DFT results

## the reaction Mo(CH2CHCH2)Cp(CO)2* + H* → MoCp(CO)2* + CH3CHCH2* on Mo(110) precovered with 4.6 H per nm², 1.75 nm² cell
harmonic transition-state theory on RPBE//rev-vdW-DF2 results
remark: a bond is so stretched that an adsorbate may be little more than its pieces; an adsorbed state may be short-lived; a lower path, on which other bonds change too, may exist; the barrier may be too low, as DFT didn't follow the whole path; DFT didn't follow the whole path; may be too fast, as any rise to the separated fragments isn't counted
base-10 logarithm of the per-site forward rate constant in s⁻¹ at 200 °C and unit coverages: 1.7
base-10 logarithm of the per-site forward rate constant in s⁻¹ at 300 °C and unit coverages: 3.7
base-10 logarithm of the per-site forward rate constant in s⁻¹ at 400 °C and unit coverages: 5.1

## Ga2O3 in the amorphous state, Ga atom (bonded to 5 O; 2.00 Å from the defect) at an O vacancy (charge 0; the missing O was bonded to 4 Ga; nearest metals Ga at 2.0 Å, Ga at 2.1 Å, Ga at 2.3 Å, Ga at 2.3 Å and Ga at 3.1 Å)
r2SCAN results
remark: not checked against measurements; a learned potential made the glass; with the core hole its sign may differ
initial-state contribution to the Ga 1s binding energy shift from the average over Ga atoms in the defect-free film: -0.07 eV
initial-state Ga 1s core-level shift (CLS) from the same atom's binding energy in the pristine structure: 0.16 eV

## CF2 adsorbed on the clean adatom–rest-atom reconstructed Ge(111)-(2×2) surface, coverage 0.60 per nm², reacted: its C on 2 Ge, inserted into a surface bond, and in the surface 1 Ge-Ge bond opened
r2SCAN+rVV10 results
remark: this method missed its lab check; other products may be lower
reactive adsorption energy relative to the gas-phase molecule (negative = exothermic): -2.29 eV

## lone rhodium adatom on monolayer WS2
r2SCAN+rVV10 results
remark: this method missed its lab check on metal adatoms
Ead, free-atom reference (negative for exothermic adsorption): -2.668 eV

## (110) surface of silicon with every outermost atom terminated by a single hydrogen atom, etch step (*Si)(*SiH)2Si(CH3) + HCl(g) → (*Si)(*SiH)SiCl(CH3) + *SiH2 (HCl breaking the Si-Si chain bond), 1.25 nm² supercell
transition-state theory on HSE06-D3(BJ)//r2SCAN+rVV10 with a ωB97M-V cluster correction results
remark: r2SCAN+rVV10 missed its lab check on barriers
log base 10 of the number of barrier crossings per second per open site from the gas at 25 °C and 1 Torr: -27.3
log base 10 of the number of barrier crossings per second per open site from the gas at 250 °C and 1 Torr: -14.5
log base 10 of the number of barrier crossings per second per open site from the gas at 600 °C and 1 Torr: -7.5
log10 of the rate constant in s⁻¹ for passage from the adsorbed state through the TS at 25 °C: -20.7

## transition state of the gas-phase ligand exchange Cu(hfac)(cod) + BH3 → CuH(cod) + BH2OC(CF3)(CHC(CF3)(O)), singlet path, step 2 of 2; cod: 1,5-cyclooctadiene, hfac: hexafluoroacetylacetonate
ωB97X-D3(BJ) results
distance between the Cu and O atoms whose bond is broken in the reaction: 2.49 angstrom
MBO of the Cu–O bond that breaks in the reaction: 0.03
distance between the B and H atoms whose bond is broken in the reaction: 2.90 angstrom
MBO of the B–H bond that breaks in the reaction: 0.04
distance between the Cu and H atoms that become bonded in the reaction: 1.55 angstrom
Mayer bond order (MBO) of the Cu–H bond created during the reaction: 0.97

## alpha-Al2O3 [R-3c, rhombohedral], La–Zr defect pair (La_Al–Zr_Al), charge +2, spin 1/2, about C1 symmetry, nucleus: Zr with 6 O at 2.00 to 2.10 Å, part of the defect, 5.41 Å from the atom with the most spin
DD-PBE0 on HSE06 geometries results
remark: the isotropic part is numerically unsure by about 3 MHz; the isotropic part lacks core polarization
⁹¹Zr Fermi contact term A_iso: 0.14 MHz

## amorphous indium gallium zinc oxide with an atomic ratio of In:Ga:Zn = 4:2:3, Zn atom (bonded to 4 O; 3.77 Å from the defect) at interstitial H (charge -1; as a hydroxyl; nearest metals Zn at 2.4 Å, In at 2.7 Å, In at 2.8 Å, In at 2.8 Å and Ga at 3.4 Å)
r2SCAN results
remark: such values missed their lab check; a learned potential made the glass; it may ionize in a larger cell; metals trap two of the electrons, and in HSE06 such forms are almost never as stable as charge +1; includes a lasting rearrangement of the glass; the sign means little, as η is near 1
QCC C_Q for Zn-67: -14.1 MHz
asymmetry ηQ of the quadrupole coupling tensor: 0.94

## SiH2Cl2 adsorbed on the clean IrO2(110) surface, 0.83 intact molecules per nm²
r2SCAN+rVV10 results
remark: the thin slab distorts; at best metastable, as a reacted form is lower in r2SCAN+rVV10
sum of the net atomic Bader charges over the adsorbate: 0.29 e
work function change upon adsorption: -1.13 eV

## HfZrO4 [Cmmm, orthorhombic], Co substituting for Hf
DD-RSH-CAM results
dNN(Co–O) at q = -1: 2.02 angstrom
off-center displacement of Co (charge state -1): 0.00 angstrom
dNN(Co–O) at q = -2: 2.14 angstrom
off-center displacement of Co (charge state -2): 0.00 angstrom

## InGaZnO4 [P2/m], Si on Ga's site next to a vacancy of Ga, with its cations ordered, net spin 1 μB at charge -1 and 0 μB at charge -2, in a metastable form at charge -1
HSE06 results
remark: one charge is never the lowest (negative U); such values missed their lab check
ΔE_rel at q = -1, initial geometry q = -2: 0.78 eV
S (q = -1, from the q = -2 geometry): 26
1D effective phonon energy ħΩ, charge -1, -1/-2 CCD: 23 meV
ΔE_rel at q = -2, initial geometry q = -1: 1.14 eV
S (q = -2, from the q = -1 geometry): 34
1D effective phonon energy ħΩ, charge -2, -1/-2 CCD: 29 meV

## TaAl3 [I4/mmm, tetragonal], cleavage on the (101) plane, D0₂₂, cleaved between planes 0.87 Å apart, Al-terminated on both sides
r2SCAN results
broken-bond density: 56.0 per nm²
constrained (uniaxial-strain) modulus M normal to the plane: 279 GPa